Relaxed structures from a DFT study of Sn(NMe2)4 adsorbed on bare bixbyite Y2O3(111)

They can include metastable forms and reference structures, such as a clean host or a free molecule. Learned potentials proposed many of the starting structures, and made any amorphous part.

A slab (C8H24N4O72SnY48), relaxed in r2SCAN+rVV10 with the first 40 atoms held:
157
Lattice="14.9658 0 0 -7.4829 12.9608 0 0 0 32" pbc="T T F"
O -0.028 6.558 5
O -1.793 9.699 5
O 1.81 9.658 5.001
O 3.585 6.307 5.317
O -3.818 6.697 5.316
O 0.222 12.912 5.317
O 9.199 3.11 5.449
O 7.665 6.412 5.45
O 10.955 0.029 5.457
O 5.573 3.434 5.451
O 2.027 3.454 5.459
O 9.457 9.473 5.458
Y 7.277 2.026 5.811
Y 9.565 5.29 5.811
Y 5.596 5.64 5.811
Y -0.003 8.639 5.75
Y -1.866 5.791 5.893
Y 3.393 8.45 5.894
Y -1.538 11.675 5.894
Y 11.103 2.109 6.04
Y 3.754 2.286 6.041
Y 1.62 5.535 6.039
Y 7.582 8.562 6.041
Y -3.504 8.785 6.039
Y 1.873 11.597 6.039
Y 0.318 2.337 6.259
Y -5.621 11.512 6.259
Y 5.294 12.068 6.259
O 1.976 0.774 6.368
O 13.301 1.325 6.368
O 7.161 10.857 6.368
O 5.379 0.816 6.641
O 11.563 4.25 6.64
O 5.496 7.889 6.642
O -0.355 4.382 6.806
O 3.86 10.463 6.805
O -3.515 11.072 6.805
O -1.696 7.598 7.076
O 1.743 7.694 7.076
O -0.058 10.624 7.076
O 7.546 2.274 7.976
O 5.679 5.267 7.973
O 9.203 5.395 7.977
O 11.001 1.894 8.213
O 3.623 2.477 8.214
O 7.823 8.574 8.212
O 0.283 2.117 8.444
O 2.006 5.119 8.359
O -4.043 8.649 8.362
O -5.799 11.647 8.442
O 2.031 12.131 8.351
O 5.513 12.166 8.445
Y 2.131 0.874 8.839
Y 5.572 1.332 8.809
Y 13.132 1.419 8.836
Y 11.003 4.164 8.81
Y 5.849 7.456 8.805
Y 7.177 10.666 8.84
Y -0.009 4.338 9.018
Y 7.473 4.313 9.013
Y -3.736 10.786 9.027
Y 3.74 10.807 9.014
Y 9.104 1.17 9.211
Y 3.946 4.473 9.22
Y 1.839 7.234 9.193
Y 9.39 7.291 9.213
Y -2.127 7.735 9.214
Y 0.298 10.916 9.201
O -0.269 6.53 9.575
O 1.984 9.461 9.583
O -1.685 9.924 9.624
O -2.026 3.521 9.714
O 5.446 9.466 9.677
O -3.447 12.94 9.685
O 7.138 0.054 9.815
O 11.345 6.142 9.82
O 3.982 6.725 9.816
O 9.271 3.338 10.031
O 7.397 6.354 10.041
O 5.746 3.231 10.058
O 1.677 1.044 10.968
O 13.205 0.975 10.979
O 7.542 10.965 10.971
O -3.974 10.509 11.243
O 3.626 11.149 11.23
O 0.281 4.253 11.257
O 9.462 0.741 11.393
O 3.365 4.378 11.383
O 9.567 7.808 11.383
O 1.699 7.346 11.556
O -1.952 7.809 11.716
O 0.312 10.733 11.669
Y -0.219 6.327 11.819
Y 2.192 9.54 11.765
Y -1.87 10.059 11.817
Y 7.369 0.054 11.986
Y -1.633 3.091 12.001
Y 11.12 6.382 12.044
Y 3.84 6.526 11.989
Y 5.607 9.998 11.992
Y -3.992 12.809 11.997
Y 11.56 0.192 12.15
Y 1.844 2.857 12.157
Y 9.328 2.97 12.192
Y 5.375 3.337 12.223
Y 7.648 6.598 12.201
Y 9.027 9.904 12.17
Y 7.48 12.944 12.28
O 9.328 5.158 12.472
O 7.269 2.204 12.58
O 5.74 5.512 12.582
O 4.009 8.606 12.569
O -1.989 12.119 12.572
O 3.784 1.94 12.73
O 11.366 2.368 12.731
O 7.249 8.675 12.718
O -0.023 2.066 13.036
O -1.982 5.248 12.977
O -5.7 11.895 13.044
O 5.66 11.944 13.035
H -3.67 8.925 13.924
H -0.604 9.051 13.888
H 1.864 4.705 14.102
H 0.183 4.089 14.21
N 0.391 6.214 14.208
N -3.883 6.885 14.438
H 9.655 8.422 14.436
H 2.357 6.915 14.497
H 1.141 8.183 14.463
C 0.859 4.875 14.553
C -4.229 8.286 14.621
H -1.873 10.039 14.686
Sn -1.77 6.326 14.763
C 1.325 7.162 14.796
C -1.023 9.344 14.862
H 12.094 3.55 15.027
H 10.393 5.009 15.11
H 9.16 6.265 15.058
C 10.216 6.068 15.291
H -0.247 9.957 15.353
H 1.01 4.737 15.632
N -1.366 8.184 15.623
H -4.047 8.677 15.628
H -1.439 2.936 15.853
H 1.305 7.166 15.894
C 12.661 3.61 15.96
N -1.909 4.973 16.258
H 10.37 6.266 16.36
H 12.027 3.207 16.763
C -1.863 8.516 16.94
H -2.603 9.332 16.924
H -0.234 4.342 17.403
C -1.067 5.063 17.429
H -2.341 7.651 17.407
H -0.637 6.062 17.533
H -1.048 8.842 17.607
H -1.64 4.852 18.344

A slab (C8H24N4O72SnY48), relaxed in r2SCAN+rVV10 with the first 40 atoms held:
157
Lattice="14.9658 0 0 -7.4829 12.9608 0 0 0 32" pbc="T T F"
O -0.028 6.558 5
O -1.793 9.699 5
O 1.81 9.658 5.001
O 3.585 6.307 5.317
O -3.818 6.697 5.316
O 0.222 12.912 5.317
O 9.199 3.11 5.449
O 7.665 6.412 5.45
O 10.955 0.029 5.457
O 5.573 3.434 5.451
O 2.027 3.454 5.459
O 9.457 9.473 5.458
Y 7.277 2.026 5.811
Y 9.565 5.29 5.811
Y 5.596 5.64 5.811
Y -0.003 8.639 5.75
Y -1.866 5.791 5.893
Y 3.393 8.45 5.894
Y -1.538 11.675 5.894
Y 11.103 2.109 6.04
Y 3.754 2.286 6.041
Y 1.62 5.535 6.039
Y 7.582 8.562 6.041
Y -3.504 8.785 6.039
Y 1.873 11.597 6.039
Y 0.318 2.337 6.259
Y -5.621 11.512 6.259
Y 5.294 12.068 6.259
O 1.976 0.774 6.368
O 13.301 1.325 6.368
O 7.161 10.857 6.368
O 5.379 0.816 6.641
O 11.563 4.25 6.64
O 5.496 7.889 6.642
O -0.355 4.382 6.806
O 3.86 10.463 6.805
O -3.515 11.072 6.805
O -1.696 7.598 7.076
O 1.743 7.694 7.076
O -0.058 10.624 7.076
O 7.548 2.275 7.975
O 5.683 5.271 7.973
O 9.206 5.4 7.977
O 10.999 1.898 8.219
O 3.625 2.477 8.214
O 7.822 8.574 8.215
O 0.287 2.114 8.443
O 2.009 5.116 8.36
O -4.048 8.65 8.36
O -5.806 11.648 8.44
O 2.031 12.13 8.354
O 5.504 12.163 8.446
Y 2.132 0.873 8.834
Y 5.572 1.332 8.808
Y 13.136 1.423 8.847
Y 11.014 4.166 8.819
Y 5.857 7.454 8.807
Y 7.17 10.668 8.837
Y -0.014 4.33 9.029
Y 7.476 4.316 9.006
Y -3.743 10.789 9.017
Y 3.737 10.793 9.01
Y 9.102 1.172 9.211
Y 3.95 4.474 9.214
Y 1.834 7.223 9.193
Y 9.392 7.292 9.22
Y -2.127 7.741 9.21
Y 0.299 10.919 9.198
O -0.269 6.523 9.568
O 1.974 9.449 9.588
O -1.692 9.948 9.6
O -2.022 3.517 9.718
O 5.445 9.46 9.681
O -3.446 12.94 9.683
O 7.133 0.052 9.815
O 11.335 6.153 9.832
O 3.983 6.73 9.814
O 9.267 3.357 10.04
O 5.752 3.232 10.054
O 7.407 6.349 10.058
O 1.683 1.035 10.963
O 13.241 0.957 10.979
O 7.529 10.969 10.969
O -3.987 10.512 11.231
O 3.621 11.126 11.224
O 0.295 4.255 11.268
O 9.446 0.729 11.38
O 3.387 4.381 11.38
O 9.563 7.82 11.397
O 1.695 7.321 11.592
O -1.94 7.83 11.61
O 0.305 10.722 11.679
Y -0.259 6.331 11.809
Y 2.18 9.525 11.768
Y -1.882 10.062 11.783
Y 7.366 0.056 11.987
Y 11.161 6.431 12.049
Y 3.858 6.525 11.982
Y 5.597 9.995 12
Y -3.99 12.806 11.995
Y 11.559 0.177 12.106
Y 1.86 2.853 12.132
Y -1.629 3.085 12.075
Y 9.335 2.987 12.189
Y 5.386 3.339 12.218
Y 7.67 6.601 12.223
Y 9.009 9.917 12.152
Y 7.482 12.951 12.284
O 7.278 2.208 12.582
O 11.349 2.323 12.64
O 9.381 5.189 12.592
O 5.756 5.514 12.589
O 3.998 8.603 12.59
O -1.991 12.108 12.578
O 3.799 1.938 12.721
O 7.246 8.676 12.727
O -2.024 5.229 12.82
O -5.698 11.89 13.045
O 5.654 11.946 13.037
O 0.034 2.065 13.061
H 2.006 5.251 14.028
H -3.623 9.231 13.962
H -1.938 8.666 14.13
H 0.574 4.183 14.193
N 0.159 6.26 14.291
N -3.392 7.165 14.424
H 1.777 7.598 14.42
C 1.035 5.115 14.547
C -2.952 8.554 14.529
H 10.758 3.927 14.744
H 0.188 8.339 14.676
Sn -1.835 5.68 14.891
C 0.785 7.443 14.873
H 9.612 7.708 15.012
N 12.806 3.638 15.133
H 11.211 2.282 15.179
H 9.986 5.989 15.167
C 10.4 6.99 15.289
C 11.406 3.337 15.402
H 13.532 1.738 15.575
H 1.27 4.991 15.613
H -2.947 8.934 15.556
H -0.25 3.009 15.784
C -1.301 2.769 15.925
H 0.927 7.359 15.958
H 10.631 7.158 16.349
H 11.105 3.524 16.445
H -1.032 8.243 16.586
N -1.579 6.226 16.903
H -1.519 2.784 17.004
C -1.465 7.598 17.348
H -2.355 4.413 17.628
H -2.435 8.037 17.645
C -2.22 5.444 17.939
H -3.209 5.843 18.229
H -0.815 7.66 18.235
H -1.603 5.436 18.85

A slab (C8H24N4O72SnY48), relaxed in r2SCAN+rVV10 with the first 40 atoms held:
157
Lattice="14.9658 0 0 -7.4829 12.9608 0 0 0 32" pbc="T T F"
O -0.028 6.558 5
O -1.793 9.699 5
O 1.81 9.658 5.001
O 3.585 6.307 5.317
O -3.818 6.697 5.316
O 0.222 12.912 5.317
O 9.199 3.11 5.449
O 7.665 6.412 5.45
O 10.955 0.029 5.457
O 5.573 3.434 5.451
O 2.027 3.454 5.459
O 9.457 9.473 5.458
Y 7.277 2.026 5.811
Y 9.565 5.29 5.811
Y 5.596 5.64 5.811
Y -0.003 8.639 5.75
Y -1.866 5.791 5.893
Y 3.393 8.45 5.894
Y -1.538 11.675 5.894
Y 11.103 2.109 6.04
Y 3.754 2.286 6.041
Y 1.62 5.535 6.039
Y 7.582 8.562 6.041
Y -3.504 8.785 6.039
Y 1.873 11.597 6.039
Y 0.318 2.337 6.259
Y -5.621 11.512 6.259
Y 5.294 12.068 6.259
O 1.976 0.774 6.368
O 13.301 1.325 6.368
O 7.161 10.857 6.368
O 5.379 0.816 6.641
O 11.563 4.25 6.64
O 5.496 7.889 6.642
O -0.355 4.382 6.806
O 3.86 10.463 6.805
O -3.515 11.072 6.805
O -1.696 7.598 7.076
O 1.743 7.694 7.076
O -0.058 10.624 7.076
O 7.555 2.28 7.982
O 5.679 5.285 7.974
O 9.199 5.398 7.971
O 10.993 1.889 8.214
O 3.615 2.481 8.212
O 7.811 8.579 8.214
O 2 5.136 8.35
O 0.294 2.101 8.445
O -4.059 8.656 8.355
O -5.797 11.65 8.442
O 2.023 12.138 8.368
O 5.5 12.154 8.443
Y 2.141 0.871 8.834
Y 5.583 1.345 8.814
Y 13.131 1.406 8.838
Y 11.016 4.159 8.801
Y 5.846 7.463 8.808
Y 7.171 10.672 8.841
Y 0.002 4.317 9.015
Y 7.478 4.322 9.015
Y -3.726 10.79 9.016
Y 3.721 10.799 9.027
Y 9.097 1.177 9.233
Y 3.938 4.49 9.203
Y 1.814 7.244 9.2
Y 9.378 7.297 9.213
Y -2.143 7.748 9.192
Y 0.275 10.94 9.22
O -0.287 6.51 9.587
O 1.948 9.457 9.621
O -1.694 9.926 9.568
O -2.009 3.504 9.679
O 5.444 9.471 9.686
O -3.426 12.945 9.709
O 7.123 0.072 9.848
O 11.312 6.142 9.809
O 3.953 6.75 9.813
O 5.721 3.265 10.014
O 9.298 3.368 10.04
O 7.403 6.358 10.056
O 13.223 0.936 10.969
O 1.715 1.02 10.978
O 7.552 10.974 10.971
O 0.358 4.246 11.233
O -3.946 10.572 11.249
O 3.608 11.145 11.245
O 9.462 0.744 11.423
O 3.389 4.391 11.386
O 9.58 7.842 11.373
O -1.987 7.816 11.552
O 1.648 7.327 11.674
O 0.252 10.764 11.698
Y -0.325 6.298 11.77
Y 2.157 9.551 11.817
Y -1.886 9.993 11.814
Y -1.619 3.103 11.992
Y 11.207 6.365 11.979
Y 3.837 6.549 11.984
Y 5.604 10.005 11.996
Y -3.997 12.811 11.991
Y 7.446 0.143 12.074
Y 1.869 2.844 12.141
Y 11.568 0.189 12.166
Y 9.388 3.038 12.196
Y 5.385 3.397 12.174
Y 7.679 6.626 12.22
Y 9.034 9.914 12.155
Y 7.48 12.957 12.288
O 7.3 2.33 12.372
O -2.04 5.183 12.569
O 9.384 5.228 12.586
O 5.748 5.559 12.579
O 4.002 8.62 12.567
O 3.851 1.921 12.711
O 11.388 2.338 12.71
O 7.266 8.7 12.731
O 0.037 2.076 13.036
O 5.674 11.941 13.049
O -1.999 12.031 12.972
O -5.673 11.916 13.052
H -4.065 8.582 14.01
H 1.697 10.907 13.973
H -1.972 7.389 14.213
N -2.159 9.492 14.206
H -4.082 10.368 14.181
H 1.672 9.148 14.374
H 5.556 1.258 14.489
H -0.461 8.283 14.487
C -3.581 9.451 14.512
N 7.432 0.262 14.574
C -1.534 8.275 14.7
H 6.952 2.306 14.792
C 1.628 10.183 14.799
Sn -1.233 11.402 14.824
C 6.513 1.327 15.015
H 1.962 12.679 14.987
H 9.086 1.447 15.099
H -4.168 12.202 15.199
C 8.687 0.439 15.295
H 2.552 10.284 15.388
H -3.788 9.338 15.585
N 0.452 10.427 15.571
H -1.655 8.135 15.782
H 6.32 1.279 16.094
C -3.748 12.437 16.18
H 3.79 0.575 16.256
H 8.581 0.348 16.385
N -2.462 11.803 16.398
H 0.583 8.537 16.549
C 0.419 9.607 16.761
H -4.474 12.096 16.931
H -0.545 9.692 17.267
H 1.199 9.915 17.474
C -1.887 12.195 17.669
H 5.585 0.326 17.821
H -0.851 11.862 17.759
H -2.454 11.754 18.501

A slab (C8H24N4O72SnY48), relaxed in r2SCAN+rVV10 with the first 40 atoms held:
157
Lattice="14.9658 0 0 -7.4829 12.9608 0 0 0 32" pbc="T T F"
O -0.028 6.558 5
O -1.793 9.699 5
O 1.81 9.658 5.001
O 3.585 6.307 5.317
O -3.818 6.697 5.316
O 0.222 12.912 5.317
O 9.199 3.11 5.449
O 7.665 6.412 5.45
O 10.955 0.029 5.457
O 5.573 3.434 5.451
O 2.027 3.454 5.459
O 9.457 9.473 5.458
Y 7.277 2.026 5.811
Y 9.565 5.29 5.811
Y 5.596 5.64 5.811
Y -0.003 8.639 5.75
Y -1.866 5.791 5.893
Y 3.393 8.45 5.894
Y -1.538 11.675 5.894
Y 11.103 2.109 6.04
Y 3.754 2.286 6.041
Y 1.62 5.535 6.039
Y 7.582 8.562 6.041
Y -3.504 8.785 6.039
Y 1.873 11.597 6.039
Y 0.318 2.337 6.259
Y -5.621 11.512 6.259
Y 5.294 12.068 6.259
O 1.976 0.774 6.368
O 13.301 1.325 6.368
O 7.161 10.857 6.368
O 5.379 0.816 6.641
O 11.563 4.25 6.64
O 5.496 7.889 6.642
O -0.355 4.382 6.806
O 3.86 10.463 6.805
O -3.515 11.072 6.805
O -1.696 7.598 7.076
O 1.743 7.694 7.076
O -0.058 10.624 7.076
O 7.547 2.275 7.974
O 5.683 5.272 7.972
O 9.207 5.401 7.977
O 11 1.897 8.219
O 3.624 2.477 8.214
O 7.822 8.575 8.214
O 0.286 2.114 8.445
O 2.006 5.115 8.361
O -4.047 8.652 8.358
O -5.806 11.648 8.44
O 2.032 12.129 8.352
O 5.504 12.163 8.448
Y 2.131 0.872 8.834
Y 5.572 1.332 8.808
Y 11.016 4.165 8.82
Y 5.857 7.455 8.806
Y 7.17 10.67 8.838
Y 13.136 1.424 8.856
Y -0.019 4.328 9.033
Y 7.477 4.316 9.003
Y -3.743 10.79 9.018
Y 3.737 10.793 9.009
Y 9.102 1.172 9.208
Y 3.95 4.474 9.212
Y 1.834 7.222 9.193
Y 9.392 7.293 9.215
Y -2.126 7.745 9.208
Y 0.3 10.919 9.198
O -0.27 6.523 9.57
O 1.974 9.448 9.587
O -1.692 9.951 9.601
O -2.025 3.517 9.722
O 5.446 9.46 9.681
O -3.447 12.941 9.684
O 7.132 0.052 9.813
O 11.337 6.157 9.828
O 3.984 6.731 9.812
O 9.266 3.355 10.035
O 5.753 3.232 10.052
O 7.408 6.349 10.055
O 1.681 1.031 10.963
O 13.243 0.961 10.99
O 7.53 10.971 10.971
O -3.984 10.512 11.234
O 3.621 11.124 11.224
O 0.291 4.253 11.271
O 9.445 0.726 11.375
O 3.39 4.382 11.376
O 9.564 7.824 11.392
O 1.695 7.32 11.592
O -1.939 7.835 11.607
O 0.306 10.724 11.677
Y -0.259 6.333 11.804
Y 2.18 9.526 11.767
Y -1.879 10.064 11.785
Y 7.367 0.057 11.985
Y 11.167 6.439 12.037
Y 3.863 6.526 11.979
Y 5.597 9.994 11.999
Y -3.99 12.805 11.996
Y 11.557 0.174 12.108
Y 1.861 2.852 12.125
Y -1.63 3.079 12.111
Y 9.334 2.985 12.183
Y 5.386 3.339 12.215
Y 7.674 6.599 12.218
Y 9.009 9.918 12.151
Y 7.483 12.95 12.292
O 7.277 2.208 12.58
O 11.339 2.316 12.642
O 9.389 5.188 12.578
O 5.76 5.513 12.587
O 3.998 8.602 12.59
O -1.99 12.11 12.578
O 3.799 1.939 12.719
O 7.246 8.673 12.723
O -2.022 5.24 12.805
O -5.696 11.888 13.049
O 5.653 11.943 13.038
O 0.048 2.064 13.075
H 1.952 5.323 13.728
H -1.859 8.572 14.126
H 0.625 4.211 14.178
H -3.505 9.259 14.205
N 0.147 6.269 14.322
H 1.657 7.731 14.281
C 1.103 5.168 14.427
N -3.377 7.154 14.438
H 9.56 7.743 14.508
C -2.828 8.492 14.629
H 10.741 3.929 14.696
H 0.06 8.332 14.779
Sn -1.846 5.654 14.876
C 0.75 7.489 14.856
N 12.795 3.59 15.041
H 9.866 6.101 15.082
C 10.269 7.113 15.077
H 11.141 2.312 15.278
C 11.389 3.374 15.384
H 1.548 5.067 15.425
H -2.678 8.752 15.685
H -0.282 3.023 15.794
H 13.422 1.814 15.944
H 1.046 7.409 15.908
C -1.342 2.89 16.015
H 10.272 7.514 16.097
H 11.146 3.674 16.417
N -1.632 6.243 16.879
H 0.427 5.796 16.953
H -1.533 3.199 17.054
H 11.252 6.226 17.221
C -0.428 5.92 17.614
C -2.775 6.135 17.763
H -0.523 4.989 18.197
H -2.802 5.173 18.303
H -0.177 6.718 18.329
H -2.757 6.926 18.528
